DFT results

melt-quenched amorphous Si-Ca-Al-B-O-N (cation ratio Si:Ca:Al:B = 54:20:16:10, N/(N+O) = 0.28) by r²SCAN (remark: a learned potential made the glass) -> static relative permittivity 7.12
melt-quenched amorphous Ge–As–Sb–Se (12 at.% Ge, 17 at.% As, 27 at.% Sb and 44 at.% Se) by r²SCAN+rVV10 (remark: a learned potential made the glass) -> density (d) 4.997 g cm⁻³, modulus of elasticity 21.2 GPa, average number of nearest neighbors per atom 2.72, mean bond length 2.567 Å, energy of formation from the elements -0.0973 eV per atom
a-Ni–Pd–Hf (62 at.% Ni, 31 at.% Pd and 7 at.% Hf) by r²SCAN (remark: a learned potential made the glass) -> density (d) 10.70 g cm⁻³, average number of nearest neighbors per atom 12.2, mean bond length 2.605 Å
amorphous Sn72W18Si10 oxide by r²SCAN+rVV10 (remark: a learned potential made the glass) -> density (d) 6.050 g cm⁻³, modulus of elasticity 91.1 GPa, avg. CN of cations 5.48, mean bond length 1.994 Å, energy of formation from the elements -1.92 eV per atom
amorphous In53Ga36Zn11 oxide by r²SCAN (remark: a learned potential made the glass) -> static relative permittivity 14.7
melt-quenched amorphous La-Al-O-N (cation ratio La:Al = 51:49, N/(N+O) = 0.47) by r²SCAN+rVV10 (remark: a learned potential made the glass) -> density (d) 5.126 g cm⁻³, modulus of elasticity 102 GPa, avg. CN of cations 5.08, mean bond length 2.247 Å, energy of formation from the elements -2.49 eV per atom
melt-quenched amorphous Ta₀.₄₁Hf₀.₂₇Zr₀.₂₇Al₀.₀₅Ox by r²SCAN with HSE06's shift (remark: a learned potential made the glass) -> calculated Tauc-plot optical bandgap 4.84 eV, n(633 nm) 2.134
amorphous La69Hf26Zr5 oxide by r²SCAN+rVV10 (remark: a learned potential made the glass) -> density (d) 6.964 g cm⁻³, modulus of elasticity 98.4 GPa, avg. CN of cations 6.51, mean bond length 2.365 Å, energy of formation from the elements -3.74 eV per atom
melt-quenched amorphous Si-O-N (N/(N+O) = 0.51) by r²SCAN with HSE06's shift (remark: a learned potential made the glass) -> calculated Tauc-plot optical bandgap 4.71 eV, n(633 nm) 1.785
melt-quenched amorphous Sn₀.₆₇In₀.₁₇Ge₀.₀₉Si₀.₀₇Ox by r²SCAN (remark: a learned potential made the glass) -> static relative permittivity 13.7
melt-quenched amorphous silicon titanium oxide (Ti/(Si+Ti) = 0.09) by r²SCAN with HSE06's shift (remark: a learned potential made the glass) -> n(633 nm) 1.527
melt-quenched amorphous Hf₀.₅₈La₀.₂₈Si₀.₀₈Ba₀.₀₆Ox by r²SCAN+rVV10 (remark: a learned potential made the glass) -> density (d) 7.602 g cm⁻³, modulus of elasticity 110 GPa, avg. CN of cations 6.33, mean bond length 2.256 Å, energy of formation from the elements -3.68 eV per atom
melt-quenched amorphous In₀.₅₂Sn₀.₂₆Si₀.₁₃Al₀.₀₉Ox by r²SCAN+rVV10 (remark: a learned potential made the glass) -> density (d) 5.936 g cm⁻³, modulus of elasticity 111 GPa, avg. CN of cations 5.40, mean bond length 2.053 Å, energy of formation from the elements -2.07 eV per atom
melt-quenched amorphous AlNbOx (Al:Nb = 76:24) by r²SCAN+rVV10 (remark: a learned potential made the glass) -> density (d) 3.774 g cm⁻³, modulus of elasticity 138 GPa, avg. CN of cations 4.96, mean bond length 1.863 Å, energy of formation from the elements -3.10 eV per atom
melt-quenched amorphous Hf₀.₄Ta₀.₃₅Si₀.₂₅Ox by r²SCAN with HSE06's shift (remark: a learned potential made the glass) -> calculated Tauc-plot optical bandgap 4.98 eV, n(633 nm) 1.977
melt-quenched amorphous Ge–Sb–Te (23 at.% Ge, 47 at.% Sb and 30 at.% Te) by r²SCAN with HSE06's shift (remark: a learned potential made the glass; this method failed a lab check: Tauc gap, between like materials) -> calculated Tauc-plot optical bandgap 0.343 eV